Simulation summary

At the DFT-HSE06 level, the Cd<sub>Ti</sub> defect in geikielite (MgTiO<sub>3</sub>) in #148 (dopant: Cd, 25%) shows a theoretical widest band gap in the vicinity of the Fermi level of 3.036 eV, a theoretical E<sub>LUMO</sub> − E<sub>HOMO</sub> of 1.338 eV, a total spin moment per cell of 2 μ_B and a maximum spin magnetic moment on a single atom of 0.553 μ_B. In the lab, undoped MgTiO3 (R-3) shows a band gap of 3.7 eV (298 K).
At the DD-PBE0 level, Sn<sub>3</sub>PtS<sub>3</sub>Se<sub>5</sub> in #156 shows a theoretical widest band gap in the vicinity of the Fermi level of 0.789 eV and a theoretical E<sub>LUMO</sub> − E<sub>HOMO</sub> of 0.789 eV.
According to PBE0, BaRh<sub>4</sub>SO<sub>7</sub> in #166 (two widely spaced dopants) has a theoretical widest band gap in the vicinity of the Fermi level of 1.986 eV and a theoretical E<sub>LUMO</sub> − E<sub>HOMO</sub> of 1.096 eV.
According to DFT-HSE06, the Ge<sub>N</sub> defect in Ba<sub>3</sub>ZnN<sub>2</sub>O in #123 (on 1 of 8 sublattice sites) has a theoretical widest band gap in the vicinity of the Fermi level of 0.864 eV, a theoretical E<sub>LUMO</sub> − E<sub>HOMO</sub> of 0.000 eV, a total spin moment per cell of 1 μ_B and a maximum spin magnetic moment on a single atom of 0.183 μ_B.
At the DD-RSH-CAM level, the Re<sub>Sr</sub> defect (8-fold site) in SrHfO<sub>3</sub> in #63 (on 1 of 8 sublattice sites) (remark: doubtful) shows a theoretical widest band gap in the vicinity of the Fermi level of 2.972 eV. In experiments on undoped SrHfO3 (cubic perovskite, Pm-3m), the band gap is 6.1 eV.
At the DFT-HSE06 level, the Ag<sub>Pb</sub> defect (site 1 of 2) in Pb<sub>7</sub>SnS<sub>8</sub> in #139 (on 1 of 14 sublattice sites) shows a theoretical widest band gap in the vicinity of the Fermi level of 0.243 eV and a theoretical E<sub>LUMO</sub> − E<sub>HOMO</sub> of 0.000 eV.
At the HSEsol level, MgHgZn2S4 in I-42m shows a theoretical widest band gap in the vicinity of the Fermi level of 2.653 eV and a theoretical E<sub>LUMO</sub> − E<sub>HOMO</sub> of 2.653 eV.
At the DD-r2SCANH level, YHBrI in #160 shows a theoretical widest band gap in the vicinity of the Fermi level of 4.713 eV and a theoretical E<sub>LUMO</sub> − E<sub>HOMO</sub> of 4.713 eV.